Calculated properties

compound; system; theory; remark; result
bare W(110) surface; "reaction [C8H17S]* + Hf(NMe2)4 → NMe2* + [C8H17S]Hf(NMe2)3 (Hf(NMe2)4 = tetrakis(dimethylamido)hafnium) at a full inhibitor layer of 1-octanethiol (bound by OctSH → C8H17S* + ½ H2; 6.1 per nm²), less one molecule per cell,, supercell area of 1.48 nm²"; optB88-vdW//r2SCAN+rVV10; "not checked against measurements; an inhibitor lifts off the surface, over an unknown barrier; from a constrained structure, not a true saddle"; "transition-state energy relative to the separated reactants 5.80 eV; activation barrier from the adsorbed state 6.60 eV"
bare Cu(111) surface; "reaction [C2H3O2]* + Ru(EtCp)(dmpd) → dmpd* + [C2H3O2]Ru(EtCp)* (Ru(EtCp)(dmpd) = (2,4-dimethylpentadienyl)(ethylcyclopentadienyl)ruthenium) at a full inhibitor layer of acetic acid (bound by AcOH → C2H3O2* + ½ H2; 6.7 per nm²), 1.48 nm² supercell, gas pressure 10 Pa"; transition-state theory on optB88-vdW//r2SCAN+rVV10; "not checked against measurements; a surface atom is drawn up, over an unknown barrier; from a constrained structure, not a true saddle; the final products' energy is unknown; with estimated vibrations"; "common logarithm of the net per-site reaction rate in s⁻¹ at 150 °C, competition from other reactions ignored -41.7; common logarithm of the net per-site reaction rate in s⁻¹ at 250 °C, competition from other reactions ignored -33.9; common logarithm of the net per-site reaction rate in s⁻¹ at 350 °C, competition from other reactions ignored -28.6"
bare Ru(0001) surface; "reaction Hf(NMe2)4 → C8H23HfN4* + H* (by C-H scission; Hf(NMe2)4 = tetrakis(dimethylamido)hafnium) at a full inhibitor layer of CF3C2H4SH (bound by CF3C2H4SH → C3H4SF3* + ½ H2; 5.7 per nm²), less one molecule per cell,, 1.57 nm² supercell, gas pressure 10 Pa"; transition-state theory on rev-vdW-DF2//r2SCAN+rVV10; "not checked against measurements; a product has no bond to the surface, and might desorb; an unconfirmed saddle; assumes that the H is carried off; the reference layer relaxed to a lower form; with estimated vibrations"; "common logarithm of the net per-site reaction rate in s⁻¹ at 150 °C, competition from other reactions ignored -23.9; common logarithm of the net per-site reaction rate in s⁻¹ at 250 °C, competition from other reactions ignored -20.6; common logarithm of the net per-site reaction rate in s⁻¹ at 350 °C, competition from other reactions ignored -18.3"
clean distorted cubic-phase TaN(100); (cyclopentadienyl)tris(dimethylamido)hafnium adsorbed, supercell area of 1.54 nm²; r2SCAN+rVV10; "a structure isn't fully relaxed; includes a rearrangement of the surface; the ideal slab's distortion is peculiar to this cell"; "shortest distance from the molecule's Hf to the surface's N 2.05 Å; shortest distance from the molecule's N to the surface's Ta 2.21 Å; largest Hf-N bond stretch on adsorption 18 %; total Bader charge of the adsorbed molecule -0.31 e"
methylated amorphous SiO₂ with 2.8 Si-CH₃/nm² and 1.4 OH/nm² (model of SiOCH); "reaction O-H* + Ru(EtCp)(dmpd) → O-Ru(EtCp)* + Hdmpd (Ru(EtCp)(dmpd) = (2,4-dimethylpentadienyl)(ethylcyclopentadienyl)ruthenium) at a full inhibitor layer of bis(dimethylamino)dimethylsilane (bound by SiMe2(NMe2)2 + H* → SiC4H12N* + C2H7N; 0.7 per nm²), supercell area of 1.45 nm²"; rev-vdW-DF2//r2SCAN+rVV10; "not checked against measurements; a spectator ligand has slipped on or left its metal; one patch of a glass that a learned potential made; the slab may have a lower form; the top may be a constrained point on the way into the layer"; ΔE_TS, inhibited minus uninhibited surface, each at its best site 0.68 eV
amorphous WO3 with 4.1 OH per nm² (a model of tungsten's native oxide), carrying the product of O-H* + Mo(MeCp)(CO)2(NO) → O-Mo(CO)2(NO)* + MeCpH; reaction Mo(CO)2(NO)* + H2 → Mo(CO)(NO)(H2)* + CO, 1.46 nm² supercell, gas pressure 10 Pa; transition-state theory on rev-vdW-DF2//r2SCAN+rVV10; "not checked against measurements; an approximate top, which may be no true saddle; one patch of a glass that a learned potential made; the precursor's own reaction is doubtful"; "log10 k_r (reverse reaction, k_r in s⁻¹) at 250 °C 13.0; log10 of the fraction of impinging molecules that react at 250 °C -12.4"
amorphous HfO₂ surface of 6.7 OH/nm² carrying the O-MoOF₃* product of the MoOF₄ step O-H* + MoOF₄ → O-MoOF₃* + HF; reaction MoOF3* + H2 → MoHF3(OH)*, 1.19 nm² supercell, gas pressure 10 Pa; transition-state theory on HSE06-D3(BJ)//r2SCAN+rVV10; "not checked against measurements; one patch of a glass that a learned potential made; the precursor's own reaction is doubtful; the product can fall back, so it assumes a further step that takes 1 s; with estimated vibrations"; "common logarithm of the net per-site reaction rate in s⁻¹ at 150 °C, competition from other reactions ignored -18.9; common logarithm of the net per-site reaction rate in s⁻¹ at 250 °C, competition from other reactions ignored -16.2; common logarithm of the net per-site reaction rate in s⁻¹ at 350 °C, competition from other reactions ignored -15.3; common logarithm of the net per-site reaction rate in s⁻¹ at 450 °C, competition from other reactions ignored -14.5"
amorphous TiO₂ film surface with an areal OH density of 4.1/nm²; bis(acetylacetonato)dicarbonylruthenium adsorbed, supercell area of 1.46 nm²; HSE06-D3(BJ)//r2SCAN+rVV10; "not checked against measurements; a lower, reacted state exists; one patch of a glass that a learned potential made"; molecular adsorption energy (negative if bound) -1.46 eV
bare TiN(100); "reaction LaCp3 → C15H14La* + H* (by C-H scission, on the surface's metal atoms; LaCp3 = tris(cyclopentadienyl)lanthanum) at a full inhibitor layer of aniline (bound by aniline → C6H6N* + ½ H2; 4.5 per nm²), 1.78 nm² cell, gas at 10 Pa"; transition-state theory on rev-vdW-DF2//r2SCAN+rVV10; "not checked against measurements; its electronic state is in doubt; other bonds change too; with estimated vibrations"; "Arrhenius activation energy at 250 °C, relative to the adsorbed state 2.92 eV; log10(k/s⁻¹) from the adsorbed state at 250 °C -15.4"
OH-terminated a-MoO₃ (4.1 OH/nm²) as a model for molybdenum native oxide; reaction Ru(PhEt)(Et-chd) → Ru(PhEt)* + Et-chd (Ru(PhEt)(Et-chd) = (1-ethyl-1,4-cyclohexadiene)(ethylbenzene)ruthenium), supercell area of 1.46 nm²; rev-vdW-DF2//r2SCAN+rVV10; "not checked against measurements; one patch of a glass that a learned potential made"; reaction energy including product desorption, relative to the separated reactants -0.71 eV
Si0.5Ge0.5(100)-(2×1), with one H on each dimer atom; reaction Si-H* + Hf(NEtMe)4 → Si-Hf(NEtMe)3* + HNEtMe (Hf(NEtMe)4 = tetrakis(ethylmethylamido)hafnium), 1.22 nm² cell, gas at 10 Pa; transition-state theory on ωB97M-V//r2SCAN+rVV10; "r2SCAN+rVV10 missed its lab check on sticking probabilities; crowded by its periodic images; one random arrangement of the alloy; with estimated vibrations"; log10(k/s⁻¹) from the adsorbed state at 250 °C 4.0
H-terminated Si(110), one H per uppermost Si atom, vs. non-crystalline SiO₂ with 4.1 OH per nm²; initial uptake of tricarbonyl(trimethylenemethane)ruthenium with no inhibitor, precursor partial pressure 10 Pa; transition-state theory on ωB97M-V//r2SCAN+rVV10 (no better than guessing on published processes); "r2SCAN+rVV10 missed its lab check on sticking probabilities; first steps on ideal surfaces, not a film's selectivity; one patch of a glass that a learned potential made; the limits are for a further step that takes 1 s or no time; the reference surface relaxed to a lower form; the slab has a lower form; this approach missed its lab check on selectivity"; "lower bound of log₁₀(r_A/r_B) with A = H-terminated Si(110) and B = SiO₂ at 350 °C -7.8; upper estimate of the decadic logarithm of the uptake-rate ratio of H-terminated Si(110) to SiO₂ at 350 °C -5.0"
Si(100)-(2×1), with one H on each dimer atom, carrying the product of Mo(cht)(CO)3 → Mo(cht)(CO)2* + CO; reaction Mo(cht)(CO)2* + H2 → Mo(cht)(CO)(H2)* + CO, 1.18 nm² supercell, gas pressure 10 Pa; transition-state theory on HSE06-D3(BJ)//r2SCAN+rVV10; "not checked against measurements; the saddle may be that of another motion; with estimated vibrations"; log10(k/s⁻¹) from the adsorbed state at 250 °C -4.9
hydroxylated monoclinic ZrO2(-111), with 4.5 bridging OH per nm², carrying the product of O-H* + Mo(NMe2)4 → O-Mo(NMe2)3* + HNMe2; reaction Mo(NMe2)3* + H2 → MoH(NMe2)2* + HNMe2 (with further changes of bonds), supercell area of 1.33 nm²; r2SCAN+rVV10; the precursor's own reaction is doubtful; "H–N separation at the saddle point for the bond that forms 1.38 Å; Mo–H separation at the saddle point for the bond that forms 1.83 Å; transition-state distance of the cleaved H-H bond 0.94 Å; d_TS(Zr–N) of the bond cleaved in the reaction 2.47 Å; d_TS(Mo–N) of the bond cleaved in the reaction 2.39 Å; lower limit on the imaginary-mode wavenumber at the TS 622 cm-1"
Cu2O(100) with 5.6 bridging OH per nm² (a model of copper's native oxide), carrying the product of O-H* + MoOCl4 → O-MoOCl3* + HCl; H2 adsorbed, 1.43 nm² cell; rev-vdW-DF2//r2SCAN+rVV10; "not checked against measurements; the precursor's own reaction is doubtful"; molecular adsorption energy (negative if bound) -0.09 eV
amorphous Al2O3 with 7.2 F per nm²; reaction MoCl5 → MoCl4* + Cl*, 1.11 nm² cell; rev-vdW-DF2//r2SCAN+rVV10; "r2SCAN+rVV10 missed its lab check on barriers; includes a rearrangement of the surface; one patch of a glass that a learned potential made; the adsorbed molecule has a nearly broken bond; the saddle may be that of another motion; the slab has a lower form"; activation barrier from the adsorbed state 1.35 eV
bare Si-Co-Si-terminated CoSi₂(111) surface; "reaction Hf(NMe2)4 → Hf(NMe2)3* + NMe2* (Hf(NMe2)4 = tetrakis(dimethylamido)hafnium) at a full inhibitor layer of butanethiol (bound by BuSH → C4H9S* + H*; 3.6 per nm²), less one molecule per cell,, 1.10 nm² supercell, gas pressure 10 Pa"; transition-state theory on r2SCAN+rVV10; "not checked against measurements; an unconfirmed saddle; with estimated vibrations"; "log10 A (s⁻¹), reaction from the adsorbed state, 250 °C 7.4; log10(k/s⁻¹) from the adsorbed state at 250 °C -5.9"
hydroxylated rutile SnO2(110), with 4.7 terminal OH and 4.7 bridging OH per nm²; reaction Ru(tmm)(CO)3 → Ru(tmm)(CO)2* + CO (Ru(tmm)(CO)3 = tricarbonyl(trimethylenemethane)ruthenium), 1.29 nm² cell, gas at 10 Pa; transition-state theory on HSE06-D3(BJ)//r2SCAN+rVV10; "r2SCAN+rVV10 missed its lab check on sticking probabilities; sensitive to the slab's thickness; with estimated vibrations"; "common logarithm of the net per-site reaction rate in s⁻¹ at 150 °C, competition from other reactions ignored -13.2; common logarithm of the net per-site reaction rate in s⁻¹ at 250 °C, competition from other reactions ignored -10.6; common logarithm of the net per-site reaction rate in s⁻¹ at 350 °C, competition from other reactions ignored -8.9; common logarithm of the net per-site reaction rate in s⁻¹ at 450 °C, competition from other reactions ignored -7.6"
amorphous Si3N4 with 4.3 F and 4.3 NH per nm²; reaction F* + Hf(NEtMe)4 → NEtMe* + HfF(NEtMe)3 (Hf(NEtMe)4 = tetrakis(ethylmethylamido)hafnium), 1.16 nm² cell; ωB97M-V//r2SCAN+rVV10; "not checked against measurements; its edge-sharing tetrahedra may be unusually reactive; one patch of a glass that a learned potential made; the slab has a lower form"; "reaction energy from the separated reactants to the adsorbed products -1.55 eV; reaction energy including product desorption, relative to the separated reactants -0.51 eV; desorption energy of the gaseous by-product 1.03 eV"
bare Co(0001) surface; "reaction CoCp(CO)2 → Co(CO)2* + C5H5* (CoCp(CO)2 = dicarbonyl(cyclopentadienyl)cobalt) at a full inhibitor layer of acetylacetone (enol) (bound by Hacac → C5H7O2* + ½ H2; 2.7 per nm²), 1.47 nm² supercell, gas pressure 10 Pa"; transition-state theory on r2SCAN+rVV10; "not checked against measurements; a higher saddle may lie on the way; an unconfirmed saddle; the inhibitors move aside, over an unknown barrier; with estimated vibrations"; "log10 A (s⁻¹), reaction from the adsorbed state, 250 °C 11.6; log10(k/s⁻¹) from the adsorbed state at 250 °C -12.8"
bare Mo(110) surface; "reaction [C4H7O]* + MoF6 → F* + [C4H7O]MoF5* at a full inhibitor layer of butanal (bound by butanal → C4H7O* + ½ H2; 5.9 per nm²), less one molecule per cell,, supercell area of 1.54 nm²"; rev-vdW-DF2//r2SCAN+rVV10; "not checked against measurements; from a constrained structure, not a true saddle"; transition-state energy relative to the separated reactants -0.36 eV
NiSi(010) (bare, space group Pnma, shortest axis b); "reaction Hf(NMe2)4 → C8H23HfN4* + H* (by C-H scission; Hf(NMe2)4 = tetrakis(dimethylamido)hafnium) at a full inhibitor layer of butanethiol (bound by BuSH → C4H9S* + H*; 4.4 per nm²), 1.13 nm² supercell, gas pressure 10 Pa"; transition-state theory on optB88-vdW//r2SCAN+rVV10; "not checked against measurements; a product has no bond to the surface, and might desorb; the slab has a lower form; with estimated vibrations"; log10 k_r (reverse reaction, k_r in s⁻¹) at 250 °C 4.5
4H-SiC(0001), with one H on each top Si atom; tetrakis(tert-butoxo)hafnium adsorbed, 1.56 nm² cell; transition-state theory on ωB97M-V//r2SCAN+rVV10; "not checked against measurements; on the hexagonally stacked one of this polytype's two terraces"; "decadic logarithm of the molecular desorption rate constant in s⁻¹ at 150 °C 9.5; decadic logarithm of the molecular desorption rate constant in s⁻¹ at 250 °C 11.3; decadic logarithm of the molecular desorption rate constant in s⁻¹ at 350 °C 12.5"
bare Pt(111) surface; reaction Ru(dmpd)2 → Ru(dmpd)* + dmpd* (Ru(dmpd)2 = bis(2,4-dimethylpentadienyl)ruthenium), 1.07 nm² supercell, gas pressure 10 Pa; transition-state theory on r2SCAN+rVV10; "this method missed its lab check on sticking probabilities; a higher saddle may lie on the way; an unconfirmed saddle; crowded by its periodic images; its electronic state is in doubt; the adsorbed molecule has a nearly broken bond; with estimated vibrations"; "common logarithm of the net per-site reaction rate in s⁻¹ at 150 °C, competition from other reactions ignored -7.3; common logarithm of the net per-site reaction rate in s⁻¹ at 250 °C, competition from other reactions ignored -3.3; common logarithm of the net per-site reaction rate in s⁻¹ at 350 °C, competition from other reactions ignored -0.5; common logarithm of the net per-site reaction rate in s⁻¹ at 450 °C, competition from other reactions ignored 1.5"